hafnium silicate (Cmmm) was studied in DFT (PBEsol), where its lowest q = 0 optical phonon frequency ν_opt (minus sign if imaginary) equals 141.8 1/cm, its orientationally averaged electronic relative permittivity ε_r,∞ equals 4.320 and its long-wavelength index of refraction (isotropic average) equals 2.078. Measurements on HfSiO4 (phase not stated) find an electronic permittivity of 3.8.
CdI2-type MgI2 (P-3m1) (-0.8% biaxial strain in the (0001) plane) was studied in rVV10, where its lowest q = 0 optical phonon frequency ν_opt (minus sign if imaginary) equals 63.48 1/cm.
Ga4TeSeS2 (R3m) was studied in SevenNet-0+D3(BJ) (machine-learned potential), where its lowest q = 0 optical phonon frequency ν_opt (minus sign if imaginary) equals 17.70 1/cm.
Within DFT (PBE), yttrium niobate (P-4m2) is found to have a lowest q = 0 optical phonon frequency ν_opt (minus sign if imaginary) of -199.9 1/cm.
SnPb2Si3Ge6 (P31m) (-1.6% biaxial strain in the (0001) plane) was studied in PET-OMat-S (machine-learned potential), where its lowest q = 0 optical phonon frequency ν_opt (minus sign if imaginary) equals 36.34 1/cm.
half-Heusler ScNiSb was studied in DFT (r2SCAN), where its lowest q = 0 optical phonon frequency ν_opt (minus sign if imaginary) equals 199.5 1/cm.
Within DFT (PBE), GaAlP2 (P-4m2) (-0.75% uniaxial strain along [100]) is found to have a lowest q = 0 optical phonon frequency ν_opt (minus sign if imaginary) of 122.2 1/cm.
SnGeSi4 (P3m1) was studied in DFT (r2SCAN), where its lowest q = 0 optical phonon frequency ν_opt (minus sign if imaginary) equals 63.36 1/cm.
Within DFT (PBE), ZnSiN2 (R3m) (-1.6% biaxial strain in the (0001) plane) is found to have a lowest q = 0 optical phonon frequency ν_opt (minus sign if imaginary) of 161.6 1/cm.
Within PET-OMat-S (machine-learned potential), Y2AgGa (P4/mmm) (at 3 GPa) is found to have a lowest q = 0 optical phonon frequency ν_opt (minus sign if imaginary) of 98.79 1/cm.
Within DFT (PBE), CdZnS2 (P3m1) (+1.5% uniaxial strain along [1-100], other dimensions held) is found to have a lowest q = 0 optical phonon frequency ν_opt (minus sign if imaginary) of 53.54 1/cm.
CdZn3O4 (P3m1) (+4.5% uniaxial strain along [0001], other dimensions held) was studied in PET-OMAD-S+D3(BJ) (machine-learned potential), where its lowest q = 0 optical phonon frequency ν_opt (minus sign if imaginary) equals 49.92 1/cm.
Within MACE-MPA-0 (machine-learned potential), Y2PdO4 (I4/mmm) is found to have a lowest q = 0 optical phonon frequency ν_opt (minus sign if imaginary) of -119.2 1/cm.
Al2B2As3P (P-6m2) was studied in PBE+D3(BJ), where its lowest q = 0 optical phonon frequency ν_opt (minus sign if imaginary) equals -349.6 1/cm.
Within DFT (PBEsol), rock salt zinc oxide (-1% uniaxial strain along [110]) is found to have a lowest q = 0 optical phonon frequency ν_opt (minus sign if imaginary) of 216.8 1/cm.
Within vdW-DF-cx, CaAuAs (P63/mmc) is found to have a lowest q = 0 optical phonon frequency ν_opt (minus sign if imaginary) of -49.90 1/cm.